intermediate in the aqueous oxidation of the Si-Ge bond of Si(OH)F2-GeH3 (a cluster model of SiGe) by peracetic acid, 3 further explicit waters, etchant at 1 mol/L, multistep oxidation; at this point: adduct
functional: B3LYP-D4/C-PCM
Si-Ge distance (bond to the leaving group): 2.410 Å

second transition state in the aqueous oxidation of the Si-Ge bond of Si(OH)3-GeH3 (a cluster model of SiGe) by H2O2 with NH3, 3 further explicit waters, etchant at 1 mol/L, its parts already together, multistep oxidation; at this point: Ge-O forms, Si-Ge breaks, O-O breaks and H transfer
functional: B3LYP-D4/C-PCM
Si-Ge distance (bond to the leaving group): 2.582 Å
magnitude of the imaginary frequency: 421 cm-1

second transition state in the aqueous oxidation of the Si-Ge bond of Si(OH)2F-GeH3 (a cluster model of SiGe) by peracetic acid, 3 further explicit waters, etchant at 1 mol/L, multistep oxidation; at this point: Ge-O forms, Si-Ge breaks, O-O breaks and H transfer
functional: B3LYP-D4/C-PCM
Si-Ge distance (bond to the leaving group): 2.480 Å
magnitude of the imaginary frequency: 446 cm-1